Computed values

Q: What does HSE06 give for the (110) surface of LaYCu₂ (Fm3̄m, #225) (5.0 Å slab) (remark: doubtful: it includes the strain energy of another functional's geometry)?
A: The surface energy σ is 0.89 J m-2.

Task: estimate the MS-PBEl result for the (010) surface of BaAgF₆ (C2/m, #12) (11.5 Å slab) (remark: doubtful: it includes the strain energy of another functional's geometry).
Answer: surface energy σ 0.08 J m-2

Q: What does r2SCAN give for the (112̄0) surface of CdInPS (R3m, #160) (4.1 Å slab)?
A: The surface energy σ is 0.48 J m-2.

Q: What does r2SCAN give for the (100) surface of Ca₂Pd₆Sb (C2/m, #12) (19.0 Å slab)?
A: The surface energy σ is 1.17 J m-2.

Q: What does MS-B86bl give for the (110) surface of Y3Pd2Al (P4/mmm) (9.8 Å film) (remark: doubtful: it includes the strain energy of another functional's geometry)?
A: The surface energy σ is 1.05 J m-2.

Task: estimate the HSE06 result for the (001) surface of scheelite ScVO₄ (13.2 Å slab).
Answer: surface energy σ 0.52 J m-2

Q: What does HSE06 give for the (001) surface of TiPd2 (I4/mmm) (17.2 Å film) (remark: doubtful: it includes the strain energy of another functional's geometry)?
A: The surface energy σ is 1.72 J m-2.

Q: What does HSE06 give for the (112̄0) surface of NaAcPo₂ (R3̄m, #166) (12.0 Å slab)?
A: The surface energy σ is 0.52 J m-2.